Calculations on (Mg, O)-codoped zb-GaN (Mg on 8.33% of cation sites, O on 8.33% of anion sites) (fully relaxed Ga44Mg4N44O4 supercell, one special quasi-random structure) with r2SCAN+rVV10 yield an effective coordination of N atoms of 4.0 and a mean bond length of nitrogen atoms of 1.943 angstrom.
With r2SCAN+rVV10, we obtain for wurtzite Al0.75Sc0.25N with 2.08% Zn on the cation sublattice and 2.08% O on the anion sublattice (fully relaxed Al35Sc12ZnN47O supercell, one special quasi-random structure) an effective coordination of N atoms of 3.8, a mean bond length of nitrogen atoms of 1.930 angstrom, an effective coordination of O atoms of 3.3 and a mean bond length of oxygen atoms of 1.955 angstrom.